MgTi2Sn (space group P4/mmm), Pb substituting for Mg, 25% Pb by HISS → N(E) within ~0.4 eV of E_F 0.474 states/eV per atom
Sr2MgGa3Sn4 (space group P-4m2), Vac_{Sn}^{0} (site 3 of 3), 30-atom cell by r²SCAN+SOC (remark: doubtful: a label or description may not fit the structure that was computed) → N(E) within ~0.4 eV of E_F 0.382 states/eV per atom
Co2Ni2Cu3 (space group Cm) by DFT-HSE06 → N(E) within ~0.4 eV of E_F 0.301 states/eV per atom, spin polarization near the Fermi level -32.91 %, largest local magnetic moment (spin contribution) 2.072 Bohr magnetons
ScZrCu10 (space group Pmmm), B_{i}^{0}, 24-atom cell by optPBE-vdW → N(E) within ~0.4 eV of E_F 0.552 states/eV per atom